Computed values

CuLu2TlS4 (P2/m)
functional: r²SCAN+rVV10
calculated band gap: 1.40 eV

In2Se2S (I41/amd)
functional: r²SCAN+rVV10
density: 5.23 g/cm³
energy above competing phases: 21 meV/atom
cohesive energy: 3.44 eV/atom

YCaH5 (P4/mmm)
functional: r²SCANh
magnetic moment: 0.00 μB/atom

ReClF3 (P4/nmm)
functional: r²SCAN+rVV10
calculated band gap: 1.39 eV

CoCuF6 (P321)
functional: DFT (r2SCAN)
volume: 10.6 Å³/atom

Fe3Mn2CoO8 (P-1)
functional: DFT (r2SCAN)
formation energy: -1.75 eV/atom

NiMnAs (P63mc)
functional: DFT-PBE
volume: 14.6 Å³/atom

VCr2Si6 (I4/mmm)
functional: DFT (r2SCAN)
magnetic moment: 0.00 μB/atom

CoVO5As (C2/c)
functional: DFT (r2SCAN)
largest atomic moment: 2.52 μB
magnetisation: 0.12 T
lead of parallel spins over the best other order: -17 meV per magnetic atom

BeVO6As (P1)
functional: hybrid DFT (HSE06)
calculated band gap: 3.01 eV

CdMg4Te5 (I-4)
functional: DD-r²SCANH with spin-orbit coupling
excess of the least direct gap over the band gap by DD-r2SCANH: 0.00 eV

Ga4Co7Nb4 (I-42m)
functional: DFT (r2SCAN)
remark: the magnetic order is undecided
magnetic moment: 0.39 μB/atom

CrFe2O6 (I4122)
functional: DFT-PBE
density: 1.34 g/cm³
energy above competing phases: 15 meV/atom
cohesive energy: 5.07 eV/atom

NaRhSi2O6 (C2/c)
functional: hybrid DFT (HSE06)
calculated band gap: 3.85 eV

ThCrN2H (P42/mnm)
functional: r²SCAN+rVV10
volume: 11.2 Å³/atom

CaKF3 (R3c)
functional: r²SCAN+rVV10
density: 2.75 g/cm³
energy above competing phases: 16 meV/atom
cohesive energy: 4.90 eV/atom
experimental value: CaKF3 (Pnma): density = 2.67 g/cm³ (single crystal, laser host, lightly Yb-doped)

YbLiO2 (I41/amd)
functional: DFT (r2SCAN)
volume: 12.0 Å³/atom

Pb5Pd3Ba (P6/mmm)
functional: DFT (r2SCAN)
volume: 27.2 Å³/atom

YbLa2O4I (P4/mmm)
functional: DFT (r2SCAN)
formation energy: -3.28 eV/atom

3R-MoS2
functional: r²SCAN+rVV10
magnetic moment: 0.00 μB/atom

Ta2Fe4O9 (C2)
functional: DFT (r2SCAN)
formation energy: -2.13 eV/atom

KOH·2H2O (Pmm2)
functional: r²SCAN+rVV10
formation energy: -1.22 eV/atom
experimental value: KOH(H2O)2 (phase not stated): formation enthalpy = -251.2 kcal/mol (298.15 K)

NiLaSb (P63/mmc), compare: mixture
functional: DFT (LDA)
volume in LDA: 22.36 Å³ per atom
formation energy in LDA: -0.887 eV per atom

CeHgF6 (Pmn21)
functional: DFT (r2SCAN)
bulk modulus: 85 GPa